Calculated properties

Ni3ZnAl2 (space group P4/mmm), Pb substituting for Al, 1 in 8
functional: GAM
density of states within about 0.4 eV of the Fermi level: 0.519 states/eV per atom

Au$_{7}$Ag$_{5}$ (space group C2/m), platinum substitutional on silver (next to 5 Ag and 7 Au), on 1 of 15 sublattice sites
functional: r2SCAN
density of states within about 0.4 eV of the Fermi level: 0.248 states/eV per atom

Zr$_{2}$Cu$_{2}$Ga$_{3}$ (space group P2$_{1}$/m), neutral copper antisite on the gallium site (3-fold site), 28-atom supercell
functional: PBEsol
density of states within about 0.4 eV of the Fermi level: 0.500 states/eV per atom

Zr$_{6}$MnBi$_{2}$ (space group P$\bar{6}$2m)
functional: PBEsol
density of states within about 0.4 eV of the Fermi level: 0.945 states/eV per atom
spin polarisation near the Fermi level: -0.19 %
largest spin moment on one atom: 0.941 μB

TiNb$_{3}$C$_{2}$N$_{2}$ (space group I4/mmm), antimony substitutional on niobium (next to 2 C and 4 N), on 1 of 12 sublattice sites
functional: HISS
density of states within about 0.4 eV of the Fermi level: 0.280 states/eV per atom

TiCrC (space group R3m), neutral vacancy on the carbon sublattice, 36-atom supercell
functional: PBEsol
density of states within about 0.4 eV of the Fermi level: 0.840 states/eV per atom

W$_{2}$TiMoSe$_{8}$ (space group Pmm2), bismuth substitutional on selenium (next to 1 Mo and 2 W), on 1 of 16 sublattice sites
functional: rev-vdW-DF2
density of states within about 0.4 eV of the Fermi level: 0.481 states/eV per atom

LaYMn$_{4}$Si$_{4}$ (space group P4/mmm), vanadium substitutional on manganese, on 1 of 12 sublattice sites
functional: r2SCAN
remark: doubtful: the cells may be in different spin or electronic states, so their differences needn't come from the stated change
density of states within about 0.4 eV of the Fermi level: 0.550 states/eV per atom
spin polarisation near the Fermi level: -32.97 %
net spin moment of the cell: 36.45 μB
largest spin moment on one atom: 3.647 μB

HfNiAuAl (space group P$\bar{3}$m1), scandium substitutional on hafnium, on 1 of 8 sublattice sites
functional: HSE12s
density of states within about 0.4 eV of the Fermi level: 0.335 states/eV per atom

Y$_{2}$SnC (space group R$\bar{3}$m), neutral vacancy on the tin sublattice, 28-atom supercell
functional: LDA
density of states within about 0.4 eV of the Fermi level: 0.363 states/eV per atom

Fe$_{3}$Ge (space group Fm$\bar{3}$m), silver substitutional on iron (next to 4 Fe and 4 Ge), with 16.7% silver
functional: MS1
density of states within about 0.4 eV of the Fermi level: 0.527 states/eV per atom
spin polarisation near the Fermi level: -14.05 %
net spin moment of the cell: 11.07 μB
largest spin moment on one atom: 2.614 μB

AgAu3In4Sn4 (space group P-43m)
functional: r2SCAN
remark: doubtful
density of states within about 0.4 eV of the Fermi level: 0.348 states/eV per atom

Hf$_{7}$ZrC$_{3}$N$_{5}$ (space group P3m1)
functional: MS-B86bl
density of states within about 0.4 eV of the Fermi level: 0.261 states/eV per atom

L12 MnNi$_{3}$, germanium substitutional on nickel, on 1 of 24 sublattice sites
functional: TM
density of states within about 0.4 eV of the Fermi level: 0.818 states/eV per atom
spin polarisation near the Fermi level: 2.55 %
largest spin moment on one atom: 3.377 μB

NiCu$_{5}$Al$_{4}$ (space group P3m1)
functional: HSE12s
remark: doubtful: the cells may be in different spin or electronic states, so their differences needn't come from the stated change
density of states within about 0.4 eV of the Fermi level: 0.324 states/eV per atom

PdSn5 (space group Fmmm), Au substituting for Pd, 1 in 4
functional: LDA
density of states within about 0.4 eV of the Fermi level: 0.461 states/eV per atom

La$_{3}$NiCu$_{3}$ (space group P$\bar{1}$), silver substitutional on copper (next to 2 Cu), on 1 of 12 sublattice sites
functional: PBEsol
density of states within about 0.4 eV of the Fermi level: 0.764 states/eV per atom

Y3SeS2 (space group P-3m1)
functional: OFR2
density of states within about 0.4 eV of the Fermi level: 0.472 states/eV per atom

Pt$_{4}$Zn$_{3}$Al (space group C2/m)
functional: SOGGA
remark: doubtful
density of states within about 0.4 eV of the Fermi level: 0.191 states/eV per atom

La$_{2}$Cu$_{2}$O$_{5}$ (space group Pbam), yttrium substitutional on lanthanum, on 1 of 8 sublattice sites
functional: r²SCAN+SOC
density of states within about 0.4 eV of the Fermi level: 0.241 states/eV per atom

BaAu$_{2}$GaAl (space group I$\bar{4}$m2), neutral aluminum antisite on the barium site, 25-atom supercell
functional: HSE06
density of states within about 0.4 eV of the Fermi level: 0.385 states/eV per atom

Fe$_{2}$Co (space group I4/mmm)
functional: r²SCAN+rVV10
density of states within about 0.4 eV of the Fermi level: 0.373 states/eV per atom
spin polarisation near the Fermi level: -30.82 %
largest spin moment on one atom: 2.949 μB

IrCo3Ag3Cu (space group P-4m2), neutral Cu-on-Ir antisite, 32-atom cell
functional: PBEsol
density of states within about 0.4 eV of the Fermi level: 1.034 states/eV per atom
spin polarisation near the Fermi level: -65.04 %
net spin moment of the cell: 22.77 μB
largest spin moment on one atom: 1.805 μB

HfTi$_{2}$TaN$_{4}$ (space group P3m1), niobium substitutional on tantalum (site 2 of 2), with 25% niobium
functional: AM05
density of states within about 0.4 eV of the Fermi level: 0.368 states/eV per atom